Simulation summary

When cubic rhodium aluminide (space group #221) (under [110] uniaxial tensile stress) is calculated with r²SCAN (remark: past the first instability in r2SCAN), the length of the most stretched Rh–Al bond at 10% tensile strain is 2.738 angstrom, the length of the most stretched Rh–Al bond at 12.5% tensile strain is 2.781 angstrom, the length of the most stretched Rh–Al bond at 15% tensile strain is 2.825 angstrom, the length of the most stretched Rh–Al bond at 17.5% tensile strain is 2.870 angstrom, the length of the most stretched Rh–Al bond at 20% tensile strain is 2.915 angstrom and the length of the most stretched Rh–Al bond at 22.5% tensile strain is 2.961 angstrom.